{"formula": "Ga5AlP3As3", "sg": "P3m1", "case": "Sn_Ga center (site 1 of 5), 1-in-15 replacement", "xc": "DFT (PBEsol)", "remark": "doubtful", "substitution energy E_sub [eV]": 1.48}
{"formula": "ZnGeO3 ilmenite", "case": "Nb_Ge center, 1-in-8 replacement", "xc": "DFT (r2SCAN)", "substitution energy E_sub [eV]": -1.57}
{"formula": "WC-type NbN", "sg": "P-6m2", "case": "Ru substituting for Nb, 1 in 18", "xc": "AM05", "remark": "doubtful: it includes the strain energy of another functional's geometry", "substitution energy E_sub [eV]": 3.67}
{"formula": "YRuCu", "sg": "C2/m", "case": "Ti_Y center, 1-in-12 replacement", "xc": "BEEF-vdW", "remark": "doubtful: it includes the strain energy of another functional's geometry", "substitution energy E_sub [eV]": 0.90}
{"formula": "MgGeSn2O6", "sg": "R3", "case": "In_Sn center (site 1 of 2), 1-in-8 replacement", "xc": "DFT (r2SCAN)", "substitution energy E_sub [eV]": 0.32}
{"formula": "TaWMo2Se8", "sg": "Imm2", "case": "In_Mo center, 1-in-4 replacement", "xc": "SCAN+rVV10", "remark": "doubtful: it includes the strain energy of another functional's geometry", "substitution energy E_sub [eV]": 4.29}
{"formula": "Sc3In3Ga2N8", "sg": "Pm", "case": "Al substituting for In (site 3 of 3), 1 in 6", "xc": "DFT (PBEsol)", "substitution energy E_sub [eV]": -2.74}
{"formula": "ordered In0.375Ga0.625P0.25Sb0.75", "sg": "Pmm2", "case": "As_P center (next to 2 Ga and 2 In), 1-in-4 replacement", "xc": "DFT (LDA)", "remark": "doubtful: it includes the strain energy of another functional's geometry", "substitution energy E_sub [eV]": -0.07}
{"formula": "Zn3Ta2O8", "sg": "C2/c", "case": "H substituting for O (site 3 of 4), 1 in 16", "xc": "DFT (PBEsol)", "substitution energy E_sub [eV]": 5.31}
{"formula": "chalcopyrite ZnSnAs2", "sg": "I-42d", "case": "Hf_Sn center, 1-in-8 replacement", "xc": "MACE-MPA-0+D3(BJ) (machine-learned potential)", "substitution energy E_sub [eV]": 0.24}
{"formula": "YB6", "sg": "Pm-3m", "case": "Ru substituting for Y, 1 in 8", "xc": "optB88-vdW", "remark": "doubtful: it includes the strain energy of another functional's geometry", "substitution energy E_sub [eV]": 4.94}
{"formula": "MgIrO4", "sg": "Pnc2", "case": "S substituting for O (next to 2 Ir and 1 Mg), 1 in 16", "xc": "r2SCAN+rVV10", "remark": "doubtful: it includes the strain energy of another functional's geometry", "substitution energy E_sub [eV]": 1.74}